Simulation summary

crystal  symmetry  method  result
Ca3ZnO4  P4/mmm, no. 123  r2SCAN meta-GGA  first-order pressure coefficient of the electronic gap 33.6 meV/GPa; theoretical V(dE_g/dV) -4.13 eV; theoretical hydrostatic deformation potential of the lowest direct gap (dE/d ln V) -4.72 eV; bulk modulus under hydrostatic loading 123 GPa
C12H13BN8  P21, no. 4  r2SCAN+rVV10  first-order pressure coefficient of the electronic gap -9.0 meV/GPa; theoretical V(dE_g/dV) 0.13 eV; theoretical hydrostatic deformation potential of the lowest direct gap (dE/d ln V) -0.29 eV; bulk modulus under hydrostatic loading 14.0 GPa
LaBiMn2O6  Pmc21  r2SCAN+U  first-order pressure coefficient of the electronic gap -60.2 meV/GPa; theoretical V(dE_g/dV) 8.36 eV; theoretical hydrostatic deformation potential of the lowest direct gap (dE/d ln V) 7.79 eV; volume scaling exponent of the magnetic moment 0.16; bulk modulus under hydrostatic loading 139 GPa
Ag3VS4  P-43m, no. 215  r2SCAN+rVV10  first-order pressure coefficient of the electronic gap 36.0 meV/GPa; theoretical V(dE_g/dV) -0.97 eV; theoretical hydrostatic deformation potential of the lowest direct gap (dE/d ln V) -1.30 eV; bulk modulus under hydrostatic loading 27.0 GPa
Sr(IO3)2 (strontium iodate)  P-1, no. 2  r2SCAN meta-GGA  first-order pressure coefficient of the electronic gap -65.2 meV/GPa; theoretical V(dE_g/dV) 2.45 eV; theoretical hydrostatic deformation potential of the lowest direct gap (dE/d ln V) 2.18 eV; bulk modulus under hydrostatic loading 37.6 GPa
C6H6BrClKNO3S  P21/c, no. 14  r2SCAN+rVV10  first-order pressure coefficient of the electronic gap -23.9 meV/GPa; theoretical V(dE_g/dV) 0.37 eV; theoretical hydrostatic deformation potential of the lowest direct gap (dE/d ln V) 0.13 eV; bulk modulus under hydrostatic loading 15.4 GPa
AsTeS2  P1, no. 1  r2SCAN+rVV10  first-order pressure coefficient of the electronic gap -475 meV/GPa; theoretical V(dE_g/dV) 3.74 eV; theoretical hydrostatic deformation potential of the lowest direct gap (dE/d ln V) 5.46 eV; bulk modulus under hydrostatic loading 7.9 GPa
SrYCuTe2S  Cmcm, no. 63  r2SCAN+rVV10  first-order pressure coefficient of the electronic gap -54.2 meV/GPa; theoretical V(dE_g/dV) 2.88 eV; bulk modulus under hydrostatic loading 53.2 GPa
RbCrP2O7  P21/c, no. 14  r2SCAN+U  first-order pressure coefficient of the electronic gap 40.5 meV/GPa; theoretical V(dE_g/dV) -2.69 eV; theoretical hydrostatic deformation potential of the lowest direct gap (dE/d ln V) -2.74 eV; volume scaling exponent of the magnetic moment 0.03; bulk modulus under hydrostatic loading 66.5 GPa
La2ZnIrO6  R-3, no. 148  r2SCAN meta-GGA  first-order pressure coefficient of the electronic gap -5.3 meV/GPa; theoretical V(dE_g/dV) 0.90 eV; theoretical hydrostatic deformation potential of the lowest direct gap (dE/d ln V) 0.53 eV; volume scaling exponent of the magnetic moment 0.10; bulk modulus under hydrostatic loading 171 GPa
CaLaMnCrO6  Pc, no. 7  r2SCAN+U  first-order pressure coefficient of the electronic gap 6.7 meV/GPa; theoretical V(dE_g/dV) -1.29 eV; theoretical hydrostatic deformation potential of the lowest direct gap (dE/d ln V) 0.47 eV; volume scaling exponent of the magnetic moment 0.42; bulk modulus under hydrostatic loading 191 GPa
CdCl2 (cadmium(II) chloride)  R-3m, no. 166  r2SCAN+rVV10  first-order pressure coefficient of the electronic gap -33.3 meV/GPa; theoretical V(dE_g/dV) 0.69 eV; bulk modulus under hydrostatic loading 20.9 GPa